First-principles data

With r²SCAN, we obtain for the (110) surface plane of Zr$_2$VN$_2$ in C2/m (d$_{slab}$ = 4.1 Å) a work function of 2.99 eV.
With optB86b-vdW, we obtain for the (100) surface plane of Zn$_4$Ga$_5$Al$_2$ in C2/m (d$_{slab}$ = 10.4 Å) a work function of 4.20 eV.
With r²SCAN, we obtain for a (101) film of VMo4Si3 (about 11 Å thick (on the ordered crystal's own axes), with Nb for the outermost Mo) a work function of 3.96 eV.
Calculations on the (100) surface plane of MgHfBi in P4/nmm (d$_{slab}$ = 8.7 Å) with r2SCAN+SOC yield a work function of 3.95 eV.
Calculations on the (100) surface plane of Mo$_3$CoNi$_2$Si$_3$ in Imm2 (d$_{slab}$ = 3.7 Å) with r2SCAN+rVV10 yield a work function of 4.59 eV.
Calculations on the (010) surface plane of ordered ScPtGa$_{1.5}$Al$_{0.5}$ in Cm (d$_{slab}$ = 8.4 Å) with r²SCAN yield a work function of 4.43 eV.
Calculations on the (100) surface of Ti3PdAl2 in Cmmm (9.5 Å film) with LDA yield a work function of 4.25 eV.
With r²SCAN, we obtain for the (010) surface plane of TiRh$_6$Al$_5$ in Cmmm (d$_{slab}$ = 12.6 Å) a work function of 4.96 eV.
With PBEsol, we obtain for the (110) surface plane of Pt$_3$CuAl$_2$ in P4/mmm (d$_{slab}$ = 4.0 Å) a work function of 4.94 eV.
Calculations on the (001) surface of TaSn in P213 (13.5 Å film) with rMS-RPBEl yield a work function of 4.03 eV.
Calculations on the (010) surface plane of Ni$_3$AgSn$_2$Sb in Cm (d$_{slab}$ = 6.2 Å) with HSE06 yield a work function of 4.39 eV.
Calculations on the (100) surface of Hf5C4N in C2/m (14.1 Å film) with HSE06 yield a work function of 4.10 eV.
Calculations on a (100) slab of ScAgGa (thickness ≈ 9 Å, indexed as {11-20} in the underlying hexagonal cell) with AM05 yield a work function of 4.03 eV.
Calculations on the (10-10) surface of Ni7Cu2 in P-62m (5.9 Å film) with PBEsol yield a work function of 5.12 eV.
Calculations on the (0001) surface plane of Ru$_6$Pt in R$\bar{3}$m (d$_{slab}$ = 15.4 Å) with PBEsol yield a work function of 5.19 eV.
With PBEsol, we obtain for the (100) surface plane of Rh$_3$Sn$_4$ in C2/m (d$_{slab}$ = 12.5 Å) a work function of 4.31 eV.